When FeI4 (I-42m) is calculated with DFT (LDA), the net magnetic moment is 0.8 μB/atom.
We ran DFT-r2SCAN on Co7Ru (Pmmm) and found that its net magnetic moment is 1.7 μB/atom.
When CrIn12 (Im-3) is calculated with DFT-r2SCAN (remark: not the ground state), the net magnetic moment is 0.3 μB/atom.
When Se4SnV (C2/m) is calculated with DFT-HSE06, the net magnetic moment is 0.3 μB/atom.
We ran DFT-PBEsol on Ag2BaCu2EuGe4 (C222) and found that its net magnetic moment is 0.7 μB/atom.
When YCo2Sb2 (I4/mmm) is calculated with HSE12s, the net magnetic moment is 0.6 μB/atom.
When AuMnPd4 (P-1) is calculated with HSE03, the net magnetic moment is 0.0 μB/atom.
We ran DFT (LDA) on V2Pt2Se5Te3 (P3m1) and found that its net magnetic moment is 0.2 μB/atom.
We ran DFT-PBEsol on EuOH (R-3m) and found that its net magnetic moment is 2.0 μB/atom.
When Cu4Hg5Mn (P4/mmm) ((001) in-plane biaxial strain of -1.2%) is calculated with DFT-PBEsol, the net magnetic moment is 0.4 μB/atom.
When FeO3Ti (R-3m) (same cell size and shape as TiRuO3) is calculated with DFT-r2SCAN, the net magnetic moment is 1.0 μB/atom.
When Ba6Ni5O15 (R32) is calculated with DFT-PBEsol, the net magnetic moment is 0.1 μB/atom.